Crystal; Case; Functional; Tellurium–carbon distance (centre to ligand) [Å]; Interatomic distance d(Te-O) [Å]; θ_C-Te-O [degrees]
gaseous TeMe(OSiMe3)⁺; doublet, cation of: methyl(trimethylsiloxo)tellurium; ωB97X-D3(BJ); 2.083; 1.858; 94